AuFeSb4 (space group P21/c, no. 14)
functional: r2SCAN
mean density of states in a window of roughly ±0.4 eV centred on E_F: 0.544 states/eV per atom

IrPd2Zn5 (space group I4/mmm), (100) surface, 5.8 Å film
functional: BLYP
work function φ: 4.0 eV

Al3PSb2 (space group Pm), Sn substituting for Sb (site 4 of 4), 1 in 16
functional: r2SCAN+D3(BJ)-ATM
calculated widest DOS gap near the Fermi level E_F: 0.775 eV
calculated HOMO-LUMO energy gap ΔE_HL: 0.000 eV

(100) ordered SrS0.2Se0.8 surface (space group I4/mmm, no. 139), 6.5 Å thin film
functional: r2SCAN+SOC
surface energy per unit area: 0.9 J/m2

Cd3Se2Te (space group Fdd2, no. 43)
functional: PBEsol
calculated minimum direct band gap: 0.461 eV

(100) ordered Ba0.2Ca0.8Te surface (space group C2/m, no. 12), 13.1 Å thin film
functional: r2SCAN
surface energy per unit area: 0.7 J/m2

Al5InSr4Ba (space group P-6m2, no. 187), substitutional Sn on the Al site (Sn_Al) (3-fold site), substitution level 1/20
functional: LDA
mean density of states in a window of roughly ±0.4 eV centred on E_F: 0.590 states/eV per atom

SnAl2MgAs4 (space group I-42m, no. 121)
functional: SevenNet-l3i5+D3(BJ) (machine-learned potential)
atomic volume: 25 Å^3/atom

Yb5Si3 (space group P63/mcm, no. 193)
functional: r2SCAN
calculated bandgap energy: 0.0 eV

(110) AlRuMo surface (space group I4mm, no. 107), 4.2 Å thin film
functional: PET-OMat-S (machine-learned potential)
surface energy per unit area: 2.4 J/m2

TaNbMo2C2 (space group P3m1), neutral Mo vacancy (site 2 of 2), 24-atom cell, from the pure elements
functional: PBEsol
defect formation energy: 4.3 eV

CoIr3 (space group Imm2, no. 44), substitutional Mn on the Co site (Mn_Co), substitution level 1/9
functional: PBEsol
mean density of states in a window of roughly ±0.4 eV centred on E_F: 1.163 states/eV per atom
spin polarization near the Fermi level: 2.67 %
net spin magnetization integrated over the cell: 19.91 μB
largest atomic spin magnetic moment: 2.123 μB

cesium diiodobromide (space group Pnma, no. 62)
functional: HSE06
unit cell dimension a: 11.10 Å
lattice constant b: 6.869 Å
c-axis length: 9.976 Å
crystallographic density D_x: 4.074 g cm⁻³
average nearest-neighbor distance: 3.044 Å
minimum atomic pair distance r_min: 2.808 Å

Bi6Se2S4Te3 (space group Cm)
functional: rev-vdW-DF2
atomic volume: 29 Å^3/atom

(101) Zn4AgSr5 surface (space group P4/mmm, no. 123), 3.7 Å thin film
functional: PBEsol
average nearest-neighbor distance: 3.011 Å
distance between the top and bottom atomic planes of the slab: 3.885 Å
minimum atomic pair distance r_min: 2.567 Å

(010) K2HSBr surface (space group P21/m, no. 11), 9.6 Å thin film
functional: r2SCAN+D4
electron affinity: 1.3 eV

TaPd5Zn4 (space group P4/mmm)
functional: PBEsol
atomic volume: 14 Å^3/atom

Zr2S (space group P-3m1)
functional: r2SCAN+SOC
mean density of states in a window of roughly ±0.2 eV centred on E_F: 0.354 states/eV per atom
average electron speed at the Fermi level: 3.884 10⁵ m/s

La4GePTe2 (space group P2/m), neutral Te-on-Ge antisite, 32-atom cell, from the pure elements
functional: PET-MAD-S 1.6 (machine-learned potential)
defect formation energy: -1.6 eV

TiPt2Al (space group P4/mmm)
functional: MS-B86bl
mean density of states in a window of roughly ±0.2 eV centred on E_F: 0.676 states/eV per atom
average electron speed at the Fermi level: 3.659 10⁵ m/s

ZrSc2O (space group Cmmm, no. 65), neutral missing Sc atom (v_Sc), vs. pure elements, 36 atoms/cell
functional: LDA
remark: doubtful: it includes the strain energy of another functional's geometry
defect formation energy: 2.7 eV

InAl3P2Sb2 (space group P3m1), (11-20) surface, 8.3 Å film
functional: HSE06
average nearest-neighbor distance: 2.475 Å
distance between the top and bottom atomic planes of the slab: 7.129 Å
minimum atomic pair distance r_min: 2.308 Å

β-trigermanium tetranitride (space group P63/m, no. 176)
functional: r2SCAN+rVV10
calculated widest DOS gap near the Fermi level E_F: 2.693 eV
calculated HOMO-LUMO energy gap ΔE_HL: 2.693 eV

Cr5CsS8 (space group C2/m, no. 12)
functional: PBEsol
remark: not the ground state
calculated HOMO-LUMO energy gap ΔE_HL: 0.046 eV

Ga2Mo2C (space group P63/mmc, no. 194), substitutional Re on the Mo site (Re_Mo), substitution level 1/16
functional: rMS-RPBEl
remark: doubtful: it includes the strain energy of another functional's geometry
energy of substitution: 0.7 eV

HfSSe (space group C2/m, no. 12), 2D sheet, 1 monolayer
functional: HISS
average electron effective mass: 0.35 m_e

(110) In3Hf5 surface (space group P4/mmm, no. 123), 4.3 Å thin film
functional: PBEsol
remark: doubtful
mean density of states in a window of roughly ±0.2 eV centred on E_F: 1.272 states/eV per atom

CrSi2-type niobium digermanide, neutral Ge antisite on the Nb site (Ge_Nb), supercell size: 27 atoms
functional: r2SCAN
mean density of states in a window of roughly ±0.4 eV centred on E_F: 0.346 states/eV per atom

MoSi2-type AlCr2
functional: rev-vdW-DF2
mean density of states in a window of roughly ±0.4 eV centred on E_F: 0.789 states/eV per atom

ordered SnS0.5Se1.5 (space group P-1, no. 2), 2D sheet, 1 monolayer
functional: PET-OMat-S+D3(BJ) (machine-learned potential)
formation energy from the elements: -0.3 eV/atom

NbSi7C8 (space group P-4m2, no. 115), substitutional Ge on the Si site (Ge_Si) (site 3 of 3), substitution level 1/14
functional: r2SCAN
unit cell dimension a: 6.271 Å
c-axis length: 4.453 Å
average distance from the impurity site to the 4 nearest atoms: 1.963 Å
lattice volume change on a per-atom basis: 0.911 %

CoS26 (space group P1, no. 1)
functional: r2SCAN+rVV10
largest atomic spin magnetic moment: 1.277 μB